Computed values

Compound & Symmetry & System & Theory & Remark & Result \\
\hline
uranium diarsenide(0 1 0) & Pnma & 5.7 Å slab & DFT (PBEsol) & - & vacuum work function 4.32 eV \\
Pt5Ag6 & - & (100) film, about 9 Å thick ({211} on the underlying cubic axes), with Pd for the outermost Pt & OFR2 & - & electronic density of states near the Fermi level (within about 0.2 eV) 0.543 states/eV per atom \\
Co2PtSi2 & P4/mbm & (100) surface, 9.9 Å film & DFT-LDA & doubtful: it includes the strain energy of another functional's geometry & E$_{surf}$ 2.67 J/m² \\
In3AlAs4 & P3m1 & neutral In-on-Al antisite, 32-atom cell & optB86b-vdW & - & theoretical HOMO-LUMO gap 0.000 eV \\
monoclinic cobalt metagermanate(0 0 1) & - & 4.9 Å slab & HSE06 hybrid DFT & - & theoretical E$_{gap}$ 3.71 eV \\
Ir$_2$CuZn$_5$ & I4/mmm & Pd incorporated on the Ir sublattice ($\mathrm{Pd_{Ir}}$), sublattice concentration 1/8 & HSE06 hybrid DFT & - & electronic density of states near the Fermi level (within about 0.4 eV) 0.276 states/eV per atom \\
NbSn4S8Se2 & P-3m1 & Br substituting for Se, 1 in 6 & r2SCAN+D3(BJ) & - & electronic density of states near the Fermi level (within about 0.4 eV) 0.241 states/eV per atom \\
Ti$_5$Ru$_4$Ga & P4/mmm & - & DFT (PBEsol) & - & G$_{Hill}$ 97.83 GPa; Young's modulus (Voigt–Reuss–Hill average) 253.0 GPa; elastic constant C$_{11}$ 378.6 GPa; elastic constant C$_{12}$ 118.8 GPa; elastic constant C$_{13}$ 145.7 GPa; elastic constant C$_{33}$ 269.7 GPa \\